Computed values

* OH-covered bixbyite In2O3(111), bridging OH site density 3.4 per nm², reaction O-H* + HfCl4 → O-HfCl3* + HCl (first ligand exchange), surface supercell of 1.78 nm²: transition-state theory on ωB97M-V//r2SCAN+rVV10 (remark: r2SCAN+rVV10 missed its lab check on barriers; the products lie above the transition state; the saddle may be that of another motion) log10(k/s⁻¹) from the adsorbed state at 100 °C -5.1, log10(k/s⁻¹) from the adsorbed state at 200 °C -1.1, log10(k/s⁻¹) from the adsorbed state at 300 °C 1.5, log10(k/s⁻¹) from the adsorbed state at 400 °C 3.3
* bare Pt(111), reaction RuO4 → RuO3* + O* (dissociative adsorption), 1.07 nm² cell: transition-state theory on RPBE//r2SCAN+rVV10 (remark: r2SCAN+rVV10 missed its lab check on barriers; a structure isn't fully relaxed; its electronic state is in doubt) log10(k/s⁻¹) from the adsorbed state at 100 °C 0.4, log10(k/s⁻¹) from the adsorbed state at 200 °C 2.9, log10(k/s⁻¹) from the adsorbed state at 300 °C 4.5, log10(k/s⁻¹) from the adsorbed state at 400 °C 5.7
* a-SiO2 surface, OH coverage 4.1 nm⁻², reaction O-H* + SiMe3Cl → O-SiMe2Cl* + CH4 (first ligand exchange), surface supercell of 1.45 nm²: transition-state theory on ωB97M-V//r2SCAN+rVV10 (remark: r2SCAN+rVV10 missed its lab check on barriers; one patch of a glass that a learned potential made) log10(k/s⁻¹) from the adsorbed state at 300 °C -6.7, log10(k/s⁻¹) from the adsorbed state at 400 °C -4.0
* β-Si3N4(0001) with 6.0 NH2 and 6.0 NH per nm², reaction N-H* + Ru(EtCp)(dmpd) → N-Ru(EtCp)* + Hdmpd (first ligand exchange; dmpd = 2,4-dimethylpentadienyl), 1.50 nm² cell: transition-state theory on r2SCAN+rVV10 (remark: this method missed its lab check on barriers; the products lie above the transition state) log10(k/s⁻¹) from the adsorbed state at 100 °C -9.7, log10(k/s⁻¹) from the adsorbed state at 200 °C -4.9, log10(k/s⁻¹) from the adsorbed state at 300 °C -1.8, log10(k/s⁻¹) from the adsorbed state at 400 °C 0.4
* otherwise adsorbate-free GaN(10-10) slab with an applied in-plane strain of −3.0%, reaction CH3* + H* → CH4(g) (recombinative desorption) at two bonded surface atoms (Ga-CH3 and N-H), surface supercell of 1.24 nm²: transition-state theory on rev-vdW-DF2//r2SCAN+rVV10 (remark: r2SCAN+rVV10 missed its lab check on barriers) log10 of the rate constant in s⁻¹ at 700 °C 1.4, log10 of the rate constant in s⁻¹ at 900 °C 3.4, log10 of the rate constant in s⁻¹ at 1100 °C 4.8
* H-terminated Si(001)-(2×1) except at the reaction site, reaction AsH3(g) → AsH2* + H* (dissociative adsorption; AsH2 goes to the Si atom and H to the Ge atom) at the two atoms of one dimer (bare Si and bare Ge), surface supercell of 2.36 nm²: transition-state theory on RPBE//r2SCAN+rVV10 (remark: r2SCAN+rVV10 missed its lab check on barriers) log10(k/s⁻¹) from the adsorbed state at 800 °C 10.1
* H-terminated Si(001)-(2×1) except at the reaction site, reaction Si2H5* + H* → SiH2* + SiH4(g) (elimination from an adsorbed fragment; the group's SiH3 leaves with the other site's H, and its Si atom bonds to that site) at the two atoms of one dimer (Si-Si2H5 and Si-H), surface supercell of 2.36 nm²: transition-state theory on rev-vdW-DF2//r2SCAN+rVV10 (remark: not checked against measurements) log10 of the rate constant in s⁻¹ at 400 °C -4.1, log10 of the rate constant in s⁻¹ at 600 °C 0.1, log10 of the rate constant in s⁻¹ at 800 °C 2.7, log10 of the rate constant in s⁻¹ at 1000 °C 4.5
* fluorinated monoclinic ZrO2(-111), with 18.0 F per nm², etch step *ZrF4 + *O + HF(g) + HF(g) → *ZrF4-F + *O-H + HF(g) (HF splitting its H-F bond over ZrF4 and O, with a second HF as the proton's relay), at a site with one Zr that starts bonded to O at 1.97, O at 1.99, O at 2.24, F at 2.02, F at 2.07, F at 2.16 and F at 2.36 Å, 1.33 nm² cell: transition-state theory on rev-vdW-DF2//r2SCAN+rVV10 (remark: not checked against measurements; the products lie above the transition state; the surface is metastable, as it has a lower form) log10(k/s⁻¹) for barrier crossing from the adsorbed state at 25 °C -7.0, log10(k/s⁻¹) for barrier crossing from the adsorbed state at 250 °C 1.2, log10(k/s⁻¹) for barrier crossing from the adsorbed state at 600 °C 5.5
* Al2O3(0001) (α phase, bare surface), ligand transfer O* + BBr3 → O-BBr2* + Br*, which hands Br to a top Al atom (originally bonded to 3 O), cell area 1.37 nm²: transition-state theory on rev-vdW-DF2//r2SCAN+rVV10 (remark: not checked against measurements) log10(k/s⁻¹) from the adsorbed state at 150 °C 11.5, log10(k/s⁻¹) from the adsorbed state at 250 °C 11.8, log10(k/s⁻¹) from the adsorbed state at 350 °C 12.0
* aminated (001) surface of monoclinic HfO2, with 3.8 bridging NH2 and 3.8 bridging OH per nm², etch step *Hf + *NH2 + HF(g) + NH3(g) → *Hf-F + NH3(g) + NH3(g) (HF turning NH2 into NH3, with NH3 as the proton's relay), cell area 1.06 nm²: transition-state theory on ωB97M-V//r2SCAN+rVV10 (remark: not checked against measurements; a lower path may exist; the products lie above the transition state; the surface is metastable, as it has a lower form) log10(k/s⁻¹) from the adsorbed state at 25 °C 10.3, log10(k/s⁻¹) from the adsorbed state at 250 °C 11.2, log10(k/s⁻¹) from the adsorbed state at 600 °C 11.6
* otherwise bare Al0.25Ga0.75N(10-10), reaction H* + H* → H2(g) (recombinative desorption) at two bonded surface atoms (Ga-H and N-H), surface supercell of 1.29 nm²: transition-state theory on HSE06-D3(BJ)//r2SCAN+rVV10 (remark: r2SCAN+rVV10 missed its lab check on barriers; one random arrangement of the alloy) log10 of the rate constant in s⁻¹ at 700 °C 0.9, log10 of the rate constant in s⁻¹ at 900 °C 3.0, log10 of the rate constant in s⁻¹ at 1100 °C 4.5
* otherwise clean Ge (001)-2×1 surface with −3.0% in-plane lattice strain, reaction SiH2* → SiH* + H* (decomposition of an adsorbed fragment; the group's H moves to a surface Ge atom that is two bonds from its site) bridging the two atoms of one dimer (Ge and Ge), surface supercell of 2.41 nm²: transition-state theory on rev-vdW-DF2//r2SCAN+rVV10 (remark: r2SCAN+rVV10 missed its lab check on barriers; the surface rearranged as it relaxed) log10 of the rate constant in s⁻¹ at 300 °C 1.9, log10 of the rate constant in s⁻¹ at 400 °C 3.5, log10 of the rate constant in s⁻¹ at 500 °C 4.8